First-principles data

Within HISS, a Si dangling bond with back-bonds to two Si and one Ge near the interface between SiO2 and Si0.5Ge0.5(001) pseudomorphic to Si (0.8 Å into the Si0.5Ge0.5 from interface 2, total charge 0, reaction: Si-H + H′2 → Si-H′ + HH′) (remark: one path at one site in one model; the same calculation in HSE06 missed its lab check) is found to have an initial-state energy EIS referenced to the isolated neutral passivated dangling bond and H2(g) of 0.28 eV, a transition-state energy relative to the isolated neutral passivated site and gas-phase H2 of 2.83 eV and an EFS relative to isolated neutral passivated site + H2(g) of 0.65 eV.

Within RPBE, an O dangling bond (backed by three Hf) near the interface of amorphous HfO2 on monolayer MoS2 (1.4 Å into the amorphous HfO2 from interface 2, total charge 0, reaction: O-H + H′2 → O-H′ + HH′) (remark: one path at one site in one model; not checked against measurements) is found to have an initial-state energy EIS referenced to the isolated neutral passivated dangling bond and H2(g) of 0.87 eV and an EFS relative to isolated neutral passivated site + H2(g) of 0.87 eV.

an O dangling bond (backed by one Si) near the interface of SiO2 on Si0.75Ge0.25(110) strained to Si (5.7 Å into the amorphous SiO2 from interface 1, total charge 0, reaction: O-H + H′2 → O-H′ + HH′) was studied in DFT-r2SCAN (remark: one path at one site in one model; the same calculation in HSE06 missed its lab check), where its initial-state energy EIS referenced to the isolated neutral passivated dangling bond and H2(g) equals 0.03 eV, its transition-state energy relative to the isolated neutral passivated site and gas-phase H2 equals 2.76 eV and its EFS relative to isolated neutral passivated site + H2(g) equals 0.03 eV.

Within DFT-HSE06, a dangling bond on an As atom back-bonded to two Ga atoms close to the As-terminated GaAs(001)/Al2O3 interface (0.7 Å into the GaAs from interface 1, the upper As-terminated (001) face of GaAs against Al2O3, total charge 0, reaction: As-H + H′2 → As-H′ + HH′) (remark: one path at one site in one model; an end point may not be fully relaxed; the path dips below its start; not checked against measurements) is found to have an initial-state energy EIS referenced to the isolated neutral passivated dangling bond and H2(g) of 0.41 eV.

a near-interface Si dangling bond with three C back-bonds at Al2O3/4H-SiC(0001) (0.9 Å into the 4H-SiC from interface 1, the Si face, (0001), of 4H-SiC against Al2O3, total charge 0, reaction: Si-H + H′2 → Si-H′ + HH′) was studied in RPBE (remark: one path at one site in one model; the same calculation in HSE06 missed its lab check), where its initial-state energy EIS referenced to the isolated neutral passivated dangling bond and H2(g) equals 1.61 eV, its transition-state energy relative to the isolated neutral passivated site and gas-phase H2 equals 3.33 eV and its EFS relative to isolated neutral passivated site + H2(g) equals 1.62 eV.

Within RPBE, Ge dangling bond with two Ge and one O back bonds near the Ge(001)/HfO2 interface (0.4 Å into the Ge from interface 2, the lower (001) face of Ge against HfO2, total charge 0, reaction: Ge-H + H′2 → Ge-H′ + HH′) (remark: one path at one site in one model; an end point may not be fully relaxed; the path dips below its start; not checked against measurements) is found to have an initial-state energy EIS referenced to the isolated neutral passivated dangling bond and H2(g) of 0.92 eV.